First-principles data

r²SCAN+rVV10 run on amorphous HfO2 with 6.7 OH per nm², reaction BCl3 → BCl2* + Cl*, 1.19 nm² cell (remark: this method missed its lab check on barriers; includes a surface proton's move; one patch of a glass that a learned potential made; other bonds change too) finished: transition-state energy relative to the adsorbed state = 0.12 eV
DFT (PBEsol) run on C54 TiSi2 (Fddd), Sb on the Ti site (remark: not checked against measurements) finished: relaxation volume = 11.9 Å³, dE_f/dε for biaxial strain in the (001) plane, tension positive = -101 meV/%, strain derivative of the defect formation energy under uniaxial tension along [100] = -16 meV/%
r²SCAN+rVV10 run on hydrogenated amorphous silicon-carbon alloy (a-SiC:H) with 42 at.% H (model composition Si40C44H60), one Ar atom (remark: not checked against measurements; the glass is a bond-switching model; in some cells the top is approximate, as no saddle converged) finished: permeation energy barrier ΔE_perm (top of the easiest pathway through the glass, with the free gas as zero), median value for 5 cells = 2.21 eV, ZPE-corrected E_a for permeation (energy maximum on the lowest-barrier route through the amorphous solid, relative to the free gaseous permeant, median of 5 cells) = 2.24 eV, median of E_TS − E_min for diffusion over 5 cells (TS: highest point of the easiest path through the glass, min: lowest-energy site) = 2.04 eV, zero-point-corrected migration barrier (maximum along the most favorable pathway through the glass, referenced to the deepest site, median of 5 simulation cells) = 2.04 eV
r²SCAN with spin–orbit coupling + Boltzmann transport with a constant mean free path run on In3La (Pm-3m), r2SCAN-optimized geometry (remark: the same calculation in r2SCAN missed its lab check; the mean Hall coefficient's sign depends on the scattering that is assumed) finished: ordinary Hall effect (OHE) coefficient at 295 K (weak field, negative for electrons) = 0.657 ×10⁻¹⁰ m³/C
r²SCAN+rVV10 run on a shorted capacitor of polar (Pca21) Hf0.5Zr0.5O2 (001) between W(110) electrodes, 8 cation planes thick, ordered alloy, bcc W strained to fit the film, abrupt single-domain model, polarization counted from cubic fluorite, with W in place of all the outermost cations and 1 O added for each outermost cation at its top interface, polarized away from the top interface (remark: the same calculation in HSE06 missed its lab check; the film became distorted at an interface) finished: electron barrier height for polarization directed away from the interface = 2.30 eV, Schottky barrier for electrons Φ_Bn (P toward the contact) = 2.02 eV, hole barrier Φ_h at the interface with negative bound polarization charge = 2.35 eV, Schottky barrier for holes Φ_Bp (P toward the contact) = 2.62 eV
PBEsol ΔSCF on r²SCAN+rVV10 geometries run on clean surface of InGaZnO4 in the amorphous phase, surface Zn atom (bonded to 3 O, and to N of the adsorbate; 1.6 Å below the adsorbate-free surface's top heavy atom) beside reacted ZrCp(NMe2)3 (split into C9H17N2Zr (on O and Zn) and C2H6N (on Ga)), adsorption density 0.86 nm⁻² (remark: its lab check passed, but had no case like this; one small patch, and a learned potential made the glass; other products may be lower) finished: ΔBE(Zn 2p3/2) vs. the substrate peak = -0.06 eV
PBE0-D3(BJ)//ωB97X-D3(BJ) run on reaction GeClI3(g) + e⁻ → GeClI2⁻(g) + I(g) (remark: not checked against measurements) finished: 0 K thermochemical threshold energy = -1.35 eV
rev-vdW-DF2 run on Al(N(CH3)2)F adsorbed on Al-terminated RuAl(100) finished: minimum Al-Al bond length between adsorbate and surface = 2.70 angstrom, minimum bond length from adsorbed-species aluminum to surface ruthenium = 3.08 angstrom, minimum bond length from adsorbed-species nitrogen to surface aluminum = 2.02 angstrom, minimum bond length from adsorbed-species fluorine to surface aluminum = 1.85 angstrom, Al–N bond length in the adsorbate = 2.02 angstrom, C–N bond length in the adsorbate = 1.48 angstrom
DFT (r2SCAN) run on B2 ScAg (Pm-3m), r2SCAN structure finished: ρλ at constant λ = 9.86 ×10⁻¹⁶ Ω m²
CCSD(T)//PBE0-D3(BJ) run on gas-phase reaction Sn(NH2)4 → Sn(NH2)3 + NH2 (remark: not checked against measurements) finished: bond strength as the dissociation enthalpy at T = 298 K = 310.2 kJ mol⁻¹
rev-vdW-DF2 run on surface step CH3C(C)CCH3* + O* → CH3C(C)CCH2* + OH* on the (0001) face of ruthenium (remark: this method missed its lab check) finished: ΔE‡ from the separately adsorbed reactants = 1.35 eV
ωB97X-D3(BJ) run on pre-reactive complex in the gas-phase reaction of MoOF4 with Si(NH2)(OSiH3)3 to give MoO(NH2)F3 and SiF(OSiH3)3, singlet; second reactant: a molecular model of an amino group on oxide; surface modeled: silicon oxynitride finished: r(Mo–F) of the scissile bond = 1.87 angstrom, MBO of the Mo–F bond that breaks in the reaction = 0.81, r(Si–N) of the scissile bond = 1.76 angstrom, MBO of the Si–N bond that breaks in the reaction = 1.04, d(Mo–N) for the bond formed by the reaction = 2.41 angstrom, bond order (Mayer) of the Mo–N bond formed on going from reactants to products = 0.40
RPBE//rev-vdW-DF2 run on surface dissociation step CH3CH2CH2C* + * → CH3CH2CHC* + H* on N/Ti-terminated TiN(100) (remark: not checked against measurements) finished: surface reaction energy ΔE, each adsorbate in its own cell = 0.50 eV
r²SCAN+rVV10 run on low-cristobalite SiO2(101) carrying 4.9 single silanol (≡Si–OH) sites per nm², etch step (*O)2SiF2 + NH3(g) → (*O)SiF2(NH2) + *OH (NH3 breaking the Si-O back bond; once the site has reacted with 1 HF), supercell cross-section 1.63 nm² finished: highest occupied orbital energy of the initial slab on the absolute vacuum scale = -8.20 eV, vacuum-aligned LUMO level of the starting slab = -1.59 eV, change in outward dipole moment per cell from the initial surface to the transition state = 0.24 e Å
PBEsol (partly with r²SCAN force constants) + T-matrix and Boltzmann transport run on GaAs, Ni interstitial defect, zero net charge (remark: the same calculation in r2SCAN missed its lab check; rough, as an atom is too loosely held to be harmonic) finished: lattice thermal conductivity κ_L (300 K, 1e17 defects/cm³) = 35.9 W/m·K, lattice thermal conductivity (LTC) with 1 × 10^18 defects/cm^3 at T = 300 K = 35.5 W/m·K, lattice thermal conductivity (LTC) with 1 × 10^19 defects/cm^3 at T = 300 K = 32.4 W/m·K, lattice thermal conductivity at 300 K for a defect concentration of 1 × 10²⁰ cm⁻³ = 22.1 W/m·K, phonon heat conductivity for 1 × 10²¹ defects per cubic centimeter at 300 K = 10.8 W/m·K
r²SCAN+rVV10 run on MFM capacitor at 0 V (ferroelectric: Pca21 Hf0.5Zr0.5O2 (001), both electrodes: Si-terminated MoSi2 (001)), 8 cation planes thick, ordered alloy, tetragonal MoSi2 strained to fit the film, abrupt single-domain model, polarization counted from cubic fluorite (remark: not checked against measurements) finished: electrode ε_2 (lower principal value, matched to film, tensile +) = -0.4 %, higher principal misfit strain in the electrode fitted to the film (+ tensile, − compressive) = 3.7 %